## ordered Ge<sub>0.25</sub>Si<sub>0.75</sub> [No. 160], (0001) plane strained biaxially by +2%
HSE03 results
calculated minimum direct energy gap: 1.119 eV

## GeSb2Te4 [R3m]
DFT (LDA) results
remark: doubtful: it includes the strain energy of another functional's geometry
heat of formation: -0.08 eV per atom
observed: GeSb2Te4 (phase not stated): formation enthalpy -92 kJ/mol, or -0.136 eV/atom

## VReS3Se [P3m1], on the lattice of SnReS3Se
r2SCAN+rVV10 results
D(E) averaged from about 0.4 eV below to about 0.4 eV above E<sub>F</sub>: 0.380 states/eV per atom
spin polarisation in the vicinity of the Fermi level: 37.49 %
maximum local spin moment: 1.268 μB

## Sc2Ge2Te5 [P-3m1], +3% uniaxial strain along [1-100], other dimensions held
PBEsol0 results
calculated E<sub>g</sub>: 1.61 eV

## Cd<sub>3</sub>HgTe<sub>6</sub>Zn<sub>2</sub> [No. 156], P = 1.5 GPa
DFT-PBE results
cell volume per atom: 32.6 Å³ per atom

## Ti4Co5Ni [P4/mmm]
EAM (force field) results
remark: doubtful: it relaxed to a cell whose proportions differ from the given one's by over 8%
cell volume per atom: 13.5 Å³ per atom

## La<sub>2</sub>O<sub>6</sub>PbTi [No. 123]
DFT-r2SCAN results
density ρ: 7.243 g/cm³
avg. NN distance r<sub>NN</sub>: 2.162 Å
lattice parameter along the a axis: 4.176 Å
c: 8.268 Å
average distance from the Ti site to its 6 nearest neighbors: 2.015 Å

## InN<sub>4</sub>Y<sub>3</sub> [No. 166]
SevenNet-0 (machine-learned potential) results
incompressibility: 140 GPa

## klockmannite CuSe [P63/mmc], +1.6% biaxial strain in the (0001) plane, other dimensions held
DFT-PBEsol results
D(E) averaged from about 0.4 eV below to about 0.4 eV above E<sub>F</sub>: 0.360 states/eV per atom
total energy per atom referenced to zero strain: 6.258 meV/atom
mean in-plane normal stress in the tension-positive convention: 3.246 GPa

## InN<sub>3</sub>ScY [No. 156], +1.2% [11-20]/[0001] shear strain
PET-OMat-S (machine-learned potential) results
frequency of the lowest Γ-point optical mode (negative values denote imaginary frequencies): 96.08 cm-1

## BeSeTeZn [No. 156], (0001) plane strained biaxially by -3%
DFT-PBEsol results
electron effective mass m*: 0.50 m_0

## B2 rhodium aluminide [No. 221]
DFT-PBE results
cell volume per atom: 13.5 Å³ per atom

## ordered Ga<sub>0.75</sub>Al<sub>0.25</sub>P [No. 8], +2% biaxial strain in (010), no Poisson relaxation
GFN1-xTB (tight binding) results
total energy per atom referenced to zero strain: 8.814 meV/atom
mean in-plane normal stress in the tension-positive convention: 3.042 GPa

## zirconium disulfide [No. 164], -2.25% biaxial strain in (0001), no Poisson relaxation
GW (G0W0 from PBE) results
calculated E<sub>g</sub>: 1.24 eV
observed: unstrained ZrS2 (P-3m1): band gap 1.82 eV

## GaAlAs2 [Cm]
DFT (LDA) results
lattice parameter along the a axis: 20.57 Å
b-axis lattice constant: 3.962 Å
c: 6.521 Å
density ρ: 4.624 g/cm³
avg. NN distance r<sub>NN</sub>: 2.427 Å
conventional-cell β: 90.00 deg

## Hf<sub>2</sub>S<sub>3</sub>Se<sub>3</sub>Zr, atomically thin sheet
DFT-HSE06 results
calculated minimum direct energy gap: 1.619 eV